Computed values

Formula & Case & Functional & Remark & Reaction energy (electronic) [eV] & Reaction Gibbs energy at 200 °C with all gaseous species at partial pressures of 1 bar [eV] & Reaction Gibbs energy at 300 °C with all gaseous species at partial pressures of 1 bar [eV] & Reaction Gibbs energy at 400 °C with all gaseous species at partial pressures of 1 bar [eV] \\
\hline
reaction Ni(iPr-dad)2(g) + 2 SiH3Cl(g) → NiSi(s) + 10/3 CH3CHCH2(g) + SiCl2(g) + 2 CH3CN(g) + 2 HCN(g) + 5 H2(g) & iPr-dad: 1,4-diisopropyl-1,4-diazabutadiene & rev-vdW-DF2 & this method missed its lab check, putting depositions too far uphill & 7.02 & -1.90 & -3.52 & -5.14 \\
the reaction Ni(PF3)4(g) + 6 SiH2I2(g) → NiSi2(s) + 4 SiHI3(g) + 4 PF3(g) + 4 H2(g) & - & r²SCAN+rVV10//rev-vdW-DF2 & this method missed its lab check, putting depositions too far uphill & 1.23 & -2.08 & -2.69 & -3.30 \\